First-principles data

We ran r2SCAN on In4NAs3 (space group R3m) (-1.6% equibiaxial strain in (0001)) and found that its V/N is 24.5 Å³/atom. We ran HSE12s on Ti6N (space group P-31m) and found that its V/N is 15.1 Å³/atom. When Cu3Nb (space group P4/mmm) is calculated with PBEsol, the orientation-averaged ρλ product is 8.344 10⁻¹⁶ Ω m², the ab-plane ρ × λ is 6.692 10⁻¹⁶ Ω m², the bulk resistivity × MFP, c direction is 16.48 10⁻¹⁶ Ω m², the ν_VRH is 0.337, the longitudinal wave velocity of the polycrystalline aggregate is 5.292 km/s and the transverse sound velocity v_t of the polycrystalline aggregate is 2.624 km/s. When Cu2BeBrCl3 (space group Cm) (-2.4% equibiaxial strain in (010)) is calculated with GFN1-xTB (tight binding) (remark: without LO-TO splitting), the top zone-centre optical mode is 565 cm⁻¹. When InGaTe2 (space group P4/mmm) (at 6 GPa) is calculated with LDA (remark: doubtful), the mean Fermi velocity ⟨v_F⟩ is 8.246 10⁵ m/s. When V2InLuO8 (space group I-4m2) is calculated with r²SCAN+D3(BJ)-ATM, the calculated minimum direct band gap is 3.118 eV. When Ga4LuN5 (space group I4/m) is calculated with r2SCAN, the formation energy is -0.50 eV atom⁻¹. When PtLaAg (space group P4/nmm) is calculated with MS-PBEl, the N(E) within ~0.2 eV of E_F is 0.444 states/eV per atom. When Al2W2S7O (space group Imm2) is calculated with r2SCAN, the V/N is 18.6 Å³/atom. We ran MACE-MPA-0 (machine-learned potential) on MgTa2C (space group P63/mmc) (remark: without LO-TO splitting) and found that its top zone-centre optical mode is 510 cm⁻¹. When Nb5MoCN5 (space group P3m1) is calculated with PET-OMat-S (machine-learned potential), the formation energy is -0.87 eV atom⁻¹. We ran PBEsol on MoV2TaSe6 (space group R3) (pressure: 5 GPa) and found that its magnetic moment per atom is 0.12 μB per atom. We ran HSE06 on AlTi5C2 (space group P-6m2) and found that its calculated bandgap is 0.00 eV. When Al3GaP3Sb (space group Amm2) is calculated with vdW-DF-cx, the formation energy is -0.40 eV atom⁻¹. When Nb4Ti3Mo2 (space group P-3m1) is calculated with PBEsol (remark: doubtful), the room-temperature resistivity is 56.1 micro-ohm cm. When Ir3Ti2Mg (space group P4/mmm) is calculated with r2SCAN, the bulk resistivity × MFP, c direction is 6.199 10⁻¹⁶ Ω m². We ran LDA on ordered Sn0.6Si0.3Ge0.1 (space group R3m) (uniaxial [11-20] strain of -0.5%) and found that its V/N is 27.4 Å³/atom. We ran bond-order (force field) on ordered Zn0.5Cd0.5Te (space group P-4m2) (superlattice period 2 + 2) and found that its V/N is 30.6 Å³/atom. When ZnPtBa (space group P63/mmc) (ε = +2% along [11-20], all other strain components zero) is calculated with PET-OMat-S (machine-learned potential), the minimum optical phonon frequency ω_min at the Γ point (imaginary modes negative) is 42.71 cm⁻¹. We ran r2SCAN on Ga2InP3 (space group Cmc21) (-1.2% equibiaxial strain in (100)) and found that its maximum first-shell P–neighbour separation r_max is 2.536 angstrom and its perpendicular strain ε_⊥ along the (100) normal is 0.757 %. We ran r²SCAN+SOC on VTaC (space group P31m) and found that its N(E) within ~0.2 eV of E_F is 0.415 states/eV per atom. When ZrGe2C3 (space group Imm2) is calculated with PET-OMat-S (machine-learned potential), the formation energy is 0.33 eV atom⁻¹. When lead(II) titanate (space group P21/m) ((100)-plane biaxial strain: +3%, cell clamped out of plane) is calculated with r²SCAN-L, the strain energy E_s is 9.163 meV/atom and the average in-plane stress (σ_xx + σ_yy)/2 (tensile > 0) is 3.548 GPa. We ran r²SCAN+D3(BJ)-ATM on BiAuCsRb (space group Ama2) and found that its conduction-band effective mass is 0.23 m0.